When a gain peak (mostly the O-H stretch of OH bonded to Si) in the infrared difference spectrum (after less before, reacting groups only, field normal to the surface, 20 cm-1 line width) of the step Hf-O-H* + ZrCl4 → Hf-O-ZrCl3* + HCl (earlier: HfCl4 binds at O-H and loses Cl as HCl, then H2O replaces the grafted group's Cl with OH, releasing HCl (three times)) on (101) surface of α-cristobalite SiO₂ with 4.9 Q³ silanols/nm² (cell area 1.6 nm²) is calculated with r2SCAN+rVV10 (remark: such values missed their lab check in r2SCAN+rVV10; the product may have lower forms), the harmonic vibrational frequency is 3777 cm-1. When calcium at the aluminum position in wurtzite aluminum nitride (charge -1, defect conc. 1E20 cm-3, w/o free-carrier scattering) is calculated with r2SCAN + T-matrix and Boltzmann transport (remark: this method missed its lab check on dopants that give free carriers), the average phonon-defect relaxation rate 1/τ at 2 THz, mass mismatch only is 0.028 ns⁻¹, the average phonon-defect relaxation rate 1/τ at 3 THz, mass mismatch only is 0.16 ns⁻¹, the average phonon-defect relaxation rate 1/τ at 4 THz, mass mismatch only is 0.58 ns⁻¹, the average phonon-defect relaxation rate 1/τ at 6 THz, mass mismatch only is 5.8 ns⁻¹, the average phonon-defect relaxation rate 1/τ at 8 THz, mass mismatch only is 23 ns⁻¹ and the average phonon-defect relaxation rate 1/τ at 12 THz, mass mismatch only is 19 ns⁻¹. We ran r²SCAN on an O atom (bonded to 2 In and 1 Ga; 2.99 Å from the defect) at interstitial H (charge +1; as a hydroxyl; nearest metals Ga at 2.5 Å, Ga at 2.6 Å, In at 2.7 Å, In at 3.0 Å and In at 3.0 Å) in a-InGaO (In:Ga = 1:1) (remark: such values missed their lab check; a learned potential made the glass) and found that its electric quadrupole coupling constant C_Q of the O-17 nucleus is 4.49 MHz and its EFG tensor asymmetry is 0.46. We ran rev-vdW-DF2//r2SCAN+rVV10 on H₂O adsorbed on bare C(100)-(2×1), symmetric-dimer reconstruction (molecular adsorption, coverage 0.99 nm⁻²) (remark: the same calculation in r2SCAN+rVV10 missed its lab check; at best metastable, as a reacted form is lower in r2SCAN+rVV10) and found that its energy of adsorption, negative when adsorption is favorable is -0.24 eV. When adsorbed NH₂ on Ir(111) with preadsorbed O at 7.8 atoms/nm² (surface cell area 1.03 nm²) is calculated with rev-vdW-DF2 (remark: this method missed its lab check on clean surfaces), the formation energy relative to NH₃(g) and H₂(g) is 0.36 eV and the change in adsorbate binding energy from the clean surface (positive = weakened, negative = strengthened) is 0.86 eV. When an F atom (bonded to Zr of the surface) of reacted HF (split into F (on Zr) and H (on O)) on pristine monoclinic ZrO₂(1̄11) (at a coverage of 0.75/nm²) is calculated with r2SCAN on r2SCAN+rVV10 geometries (remark: other products may be lower), the F Bader charge (ground state) is -0.78 e, the Bader atomic charge q(F) in the core-hole final state, hole charge counted is -0.02 e and the Bader electrons gained by the adsorbate upon core-hole creation (overestimates the charge transfer) is 0.24. When the reaction Ru(Me-amd)* + O* → Ru* + CH3NC(CH3)(O)NCH3* on Ru(0001) (Me-amd: N,N'-dimethylacetamidinate) is calculated with rev-vdW-DF2 (remark: this method missed its lab check; the saddle is only one stage's, and another may be higher; DFT didn't follow the whole path), the ΔE‡ from the separately adsorbed reactants is 2.45 eV. We ran harmonic transition-state theory on rev-vdW-DF2 on the reaction SiH(CH3)2* → SiHCH3* + CH3* on Mo(110) (remark: this method missed its lab check on barriers) and found that its log10 of the forward rate constant in s⁻¹ at 200 °C is 8.4, its log10 of the forward rate constant in s⁻¹ at 300 °C is 9.2, its log10 of the forward rate constant in s⁻¹ at 400 °C is 9.8 and its log₁₀(k_−1/s⁻¹), reverse step, per site with θ = 1 for each reacting adsorbate, T = 300 °C is 2.5. We ran RPBE + transition-state theory with r2SCAN vibrations on diplatinum silicide in I4/mmm, tetragonal (0.2 atomic percent excess silicon) (remark: the same calculation in r2SCAN missed its lab check on diffusion in compounds; a lower path may exist) and found that its Ea(Si, ⊥ c, 300 °C) for net transport, non-tracer is 0.63 eV, its base-10 logarithm of the in-plane (basal) diffusion coefficient of Si for net transport rather than tracer motion, in cm²/s, at 100 °C is -14.8, its base-10 logarithm of the in-plane (basal) diffusion coefficient of Si for net transport rather than tracer motion, in cm²/s, at 300 °C is -11.7 and its base-10 logarithm of the in-plane (basal) diffusion coefficient of Si for net transport rather than tracer motion, in cm²/s, at 400 °C is -11.0. When gaseous ZnF2 (name: zinc difluoride) is calculated with binary-encounter-Bethe (BEB) theory on Hartree-Fock orbitals with an ωB97M-V threshold (remark: not checked against measurements), the peak electron-impact total ionization cross section (TICS) is 4.78 Å² and the electron ionization (EI) cross-section peak energy is 128 eV. When a wurtzite Al₀.₆₇Sc₀.₃₃N(0001) thin-film capacitor with its top and bottom Pt(111) electrodes shorted together (8 cation planes thick, ordered alloy with zigzag chains of the rarer cation, fcc Pt strained to fit the film, abrupt single-domain model, with 1/3 H added for each outermost cation at its top interface, polarized toward the top interface, at the interface that the polarization points away from) is calculated with r2SCAN+rVV10 (remark: not checked against measurements), the 2D density of Al(film)···Pt(electrode) close contacts is 21.7 per nm², the d_min(Al_film–Pt_electrode) is 3.03 Å and the avg. contact length, film Al to electrode Pt is 3.05 Å. When an O atom (in Cl4HOSi2; bonded to H and Si; donating an H bond to O) of the adsorbed product of the step O-Si(SiCl3)Cl2* + H2O → O-Si(SiCl3)Cl(OH)* + HCl (earlier: Si2Cl6 binds at O-H and loses Cl as HCl; SiCl3 = trichlorosilyl) on amorphous InGaZnO4 with 6.9 OH per nm² (coverage 0.86 per nm²) is calculated with HSE06 ΔSCF on r2SCAN+rVV10 geometries (remark: not checked against measurements; one small patch, and a learned potential made the glass; the surface is metastable, as it has a lower form; the product may have lower forms), the oxygen 1s core-electron binding energy shift (ΔCEBE) from O bonded to 2 H in gaseous H₂O is -3.09 eV. We ran detailed balance with unit sticking on rev-vdW-DF2 on atomic F on the Si-terminated MoSi₂(112) surface (tetragonal phase) (remark: this method missed its lab check on binding energies) and found that its log10 of the rate constant for desorption in s⁻¹ at 200 °C is -44.7, its log10 of the rate constant for desorption in s⁻¹ at 300 °C is -34.3 and its log10 of the rate constant for desorption in s⁻¹ at 400 °C is -27.1. When neutral Mo–O bond hydrolysis in MoO₂(OH)–OMoO₂OH (MoO₃ cluster model) in water (hydrolytic cleavage in neat water with 3 additional explicit waters) is calculated with ωB97M-V/SMD//B3LYP-D4 (remark: this method missed its lab check; includes the metal's uptake of water; the metal may hold too few waters; forms with a further bridge, which can be much lower, were left out), the ΔG(separated reactants → reactant complex) at 25 °C is 11.7 kJ mol⁻¹ and the free energy of the product complex with respect to the isolated reactants at 25 °C is 25.4 kJ mol⁻¹. We ran r2SCAN+rVV10 on Pt(MeCp)Me3 adsorbed on hydroxylated monoclinic HfO2(-111), with 2.3 terminal OH and 2.3 bridging OH per nm² (coverage 0.76 per nm², intact) (remark: not checked against measurements) and found that its energy of adsorption, negative when adsorption is favorable is -1.03 eV. We ran r2SCAN on HSE06 geometries on gold on a lattice site neighboring nitrogen on a lattice site in diamond cubic silicon in Fd3̄m, cubic (charge 0, spin 1, about C3v symmetry, nucleus: Si with 4 Si at 2.34 to 2.36 Å, 3.82 Å from the atom with the most spin, mean of 3 alike) (remark: the ground state is unsure; the isotropic part lacks core polarization) and found that its ²⁹Si isotropic hyperfine coupling constant is 2.53 MHz and its silicon-29 dipolar hyperfine coupling constant (A∥ − A_iso)/2 is 0.42 MHz. When NiCp(NO) adsorbed on Ni/Si-terminated NiSi(010) (axes b < a < c) is calculated with detailed balance with unit sticking on rev-vdW-DF2 (remark: this method missed its lab check on binding energies), the log10 of the rate constant for desorption in s⁻¹ at 200 °C is -12.3, the log10 of the rate constant for desorption in s⁻¹ at 300 °C is -7.1 and the log10 of the rate constant for desorption in s⁻¹ at 400 °C is -3.5. When magnesium at the silicon position in beta-silicon nitride in P6₃/m, hexagonal (charge state -2) is calculated with r²SCAN (remark: such values missed their lab check), the nitrogen 1s initial-state chemical shift in binding energy, referenced to the perfect lattice and averaged over the 3 atoms in the lower-valued of 2 distinct sets lying 1.9 Å from the centre of the defect is -2.68 eV, the initial-state N 1s core-level binding energy shift relative to the pristine crystal for an atom 1.9 Å from the defect center (higher value of 2 inequivalent site types at that distance) is -2.61 eV, the initial-state chemical shift of the nitrogen 1s binding energy for one atom 3.0 Å from the centre of the defect, referenced to the perfect lattice is -0.90 eV, the initial-state chemical shift of the nitrogen 1s binding energy for one atom 3.3 Å from the centre of the defect, referenced to the perfect lattice is -0.94 eV and the initial-state chemical shift of the nitrogen 1s binding energy for one atom 3.4 Å from the centre of the defect, referenced to the perfect lattice is -0.90 eV. When B on Ga's site in wurtzite GaN in P63mc (charge 0, C3v symmetry, local vibrational mode: the 3rd highest of 4, 2-fold degenerate, in a phonon gap) is calculated with r²SCAN, the proportion of the vibrational mode's kinetic energy localised on the boron of the defect is 0.23, the fraction of the mode's kinetic energy on an N atom 1.66 Å from the defect's B (larger fraction of 2 such atoms) is 0.17, the proportion of the vibrational mode's kinetic energy carried by an N neighbour 1.66 Å away from the B of the defect (lesser share of 2 such neighbours) is 0.16, the normalized kinetic energy distribution (KED) weight in the mode for a neighboring N atom 1.67 Å away from the defect's B is 0.14 and the normalized kinetic energy distribution (KED) weight in the mode for a neighboring N atom 1.68 Å away from the defect's B is 0.11. We ran scalar-relativistic ωB97M-V on the Ta–Au pair (neutral atoms, isolated) (lowest-energy state found, zero impact parameter, as a function of c.m. collision energy) (remark: not checked against measurements; lacks spin-orbit coupling, which matters here) and found that its minimum internuclear distance at a collision energy of 1 eV is 2.001 Å, its minimum internuclear distance at a collision energy of 3 eV is 1.902 Å, its minimum internuclear distance at a collision energy of 10 eV is 1.717 Å, its minimum internuclear distance at a collision energy of 30 eV is 1.498 Å, its minimum internuclear distance at a collision energy of 100 eV is 1.237 Å and its minimum internuclear distance at a collision energy of 300 eV is 1.004 Å. We ran LAK on r2SCAN geometries on an O atom (bonded to 1 In, 1 Ga and 2 Zn at 1.83 to 2.24 Å) in amorphous In-Ga-Zn oxide (In:Ga:Zn = 5:1:6) (defect-free, quenched sample 1) (remark: such values missed their lab check; a learned potential made the glass) and found that its electric quadrupole coupling constant C_Q of the O-17 nucleus is -1.97 MHz. When Rh lattice-matched in-plane to an Ir(100) substrate (film thickness of 3 monolayers) is calculated with r2SCAN+rVV10, the electronic work function (EWF) is 5.20 eV, the shortest distance between the first layer and substrate Ir atoms is 2.70 Å, the average Bader charge of the first-layer atoms is 0.03 e, the abs(ms) per atom in the topmost layer, Hirshfeld partitioning is 0.00 μ_B and the εd − EF (top layer) is -1.78 eV. When wurtzite GaN with Nb replacing Ga at the 180° domain wall on (213̄0) (IDB* with kinks 2.5 u.c. apart, migration step = shift of the existing kinks, q = +2, A_wall = 87 Å² per defect) is calculated with r2SCAN+rVV10 (remark: not checked against measurements), the activation energy for motion of an equal area of pristine domain wall is 1.138 eV. When Li single atom on defective free-standing 1H-MoSe₂ monolayer with a seven-atom vacancy (1 Mo + its 6 Se neighbours) (adatom at its binding site) is calculated with r2SCAN+rVV10 (remark: this method missed its lab check), the atom–sheet distance, measured from the sheet's mid-plane is 1.23 Å. When the reaction Si-H + H2O → Si-OH + H2 of one molecule with one Si-H bond in SiN:H (amorphous, H content 20 at.%, model Si₄₄N₆₂H₂₆) (at one 1.49 Å Si–H bond selected for a low transition-state energy, attacked Si coordinated by 1 H and 3 N, leaving H by 1 Si) is calculated with r2SCAN on r2SCAN+rVV10 geometries (remark: not checked against measurements; the glass is a bond-switching model), the energy of the pre-reaction complex relative to the gas-phase molecule and the bare glass is 0.35 eV. When the Si–Tc pair (neutral atoms, isolated) (lowest-energy state found, zero impact parameter, as a function of c.m. collision energy) is calculated with scalar-relativistic MP2 (remark: not checked against measurements), the minimum internuclear distance at a collision energy of 1 eV is 1.657 Å, the minimum internuclear distance at a collision energy of 3 eV is 1.591 Å, the minimum internuclear distance at a collision energy of 10 eV is 1.445 Å, the minimum internuclear distance at a collision energy of 30 eV is 1.247 Å, the minimum internuclear distance at a collision energy of 100 eV is 1.000 Å and the minimum internuclear distance at a collision energy of 300 eV is 0.761 Å. When a supported Cu_3 cluster on 1L SnS₂ (1T polytype) (lowest-energy geometry found, no chemical reaction with the support) is calculated with rev-vdW-DF2 (remark: the same calculation in r2SCAN+rVV10 missed its lab check; a much lower form may have been missed; rests on an intact structure that is metastable against reacting with the surface), the energy gain per atom on clustering of isolated adatoms (positive if clustering is favourable) is -0.49 eV, the ΔE for detaching one adatom to infinite separation on the surface is -1.10 eV, the energy per metal atom referenced to the bulk phase of the metal is 1.15 eV and the cluster binding energy per atom with respect to atoms in vacuum (> 0 if bound) is 2.45 eV. We ran r2SCAN+rVV10 on a free-standing (011) film of 8 cation layers cut from polar orthorhombic (Pca21) Hf0.5Zr0.5O2 (polar axis c, Hf and Zr in alternate planes, with 4 H2O taken up on each face per 37 Å² cell) (remark: not checked against measurements; some molecules are loosely bound and turn easily; sensitive to the arrangement of H; the k-mesh can miss a band edge) and found that its depth of the bulk conduction band minimum below the vacuum level of the positive polar face is 0.34 eV and its electron affinity χ of the negatively poled surface, referenced to the bulk conduction band minimum is 2.22 eV. When a TiCl₃ surface species on C54-TiSi₂(131) with Si and Ti in the outermost layer (axis lengths a < b < c) is calculated with detailed balance with unit sticking on optB88-vdW//rev-vdW-DF2 (remark: the same calculation in rev-vdW-DF2 missed its lab check on binding energies), the log10 of the rate constant for desorption in s⁻¹ at 200 °C is -28.2, the log10 of the rate constant for desorption in s⁻¹ at 300 °C is -20.2 and the log10 of the rate constant for desorption in s⁻¹ at 400 °C is -14.7. When In_5 cluster on the clean ZrN(100) surface (lowest-energy geometry found, no chemical reaction with the support) is calculated with RPBE (remark: the same calculation in r2SCAN+rVV10 missed its lab check), the energy gain per atom on clustering of isolated adatoms (positive if clustering is favourable) is 0.34 eV, the ΔE for detaching one adatom to infinite separation on the surface is 0.16 eV, the cluster binding energy per atom with respect to atoms in vacuum (> 0 if bound) is 1.95 eV and the energy to split into supported clusters of 3 and 2 atoms is 0.24 eV. We ran r2SCAN+rVV10 on the reaction SiH3(g) + H* → SiH4(g) (abstraction by a radical) at a surface Si atom at a step's edge on H-covered 4H-SiC(0001̄) surface with steps one bilayer high (2.62 nm² surface cell) and found that its QTAIM (Bader) charge of the reacting H atom at the transition state is -0.49 e. When the reaction Si-O + HCl → Si-Cl + H-O of one molecule with one Si-O bond in organosilicate glass (SiCOH) with 25% of the bridging O atoms replaced by CH₂ (Si₃₂C₁₆O₄₈H₃₂ supercell) (for one representative 1.62 Å Si–O bond, attacked Si coordinated by 3 O and 1 C, leaving O by 2 Si, Si–O–Si angle 142°) is calculated with transition-state theory on r2SCAN+rVV10 (remark: not checked against measurements; the glass is a bond-switching model; may be several orders of magnitude too high; the highest of 2 saddles; rough, as the saddle's unstable mode wasn't resolved; the attacked bond doesn't fully break; a higher saddle may lie on the way; no tunnelling or back reaction), the log₁₀ of the elementary-step rate constant in s⁻¹ once the molecule has reached the bond, at 25 °C is -25.6 and the log10 of the reaction rate per bond in s⁻¹ at 25 °C, in equilibrium with the gas at 1 bar is -29.2.